Simulation summary

tetragonal ZrTiPdIn (space group #99) by DFT-PBEsol → formation energy per atom -0.43 eV per atom
tetragonal CsRbCa2Sb2 (space group #99) by BLYP → formation energy per atom -0.93 eV per atom
tetragonal K2CdO2 (space group #139) by PBEsol+D3(BJ) (remark: doubtful: it includes the strain energy of another functional's geometry) → formation energy per atom -1.18 eV per atom
orthorhombic Zr2PtIrSi2 (space group #31) by DFT (LDA) → formation energy per atom -1.21 eV per atom
monoclinic Au2MgSiO4 (space group #12) by TM → formation energy per atom -1.71 eV per atom
GaAlSb2 (space group Pmn21) by PBEsol+D3(BJ) → formation energy per atom -0.03 eV per atom
tetragonal In2SnSe (space group #122) by N12 → formation energy per atom -0.11 eV per atom
tetragonal Rh8CuAu (space group #83) by DFT (LDA) (remark: doubtful: it includes the strain energy of another functional's geometry) → formation energy per atom 0.11 eV per atom
MgNiIn (space group I4mm) by WC → formation energy per atom -0.11 eV per atom
tetragonal Hf3TiRh2 (space group #99) by DFT-PBEsol → formation energy per atom -0.59 eV per atom
cubic Nb6AlGa (space group #200) by hybrid DFT (HSE06) → formation energy per atom -0.24 eV per atom
Rb2Li2SSe (space group P4mm) by BLYP → formation energy per atom -1.42 eV per atom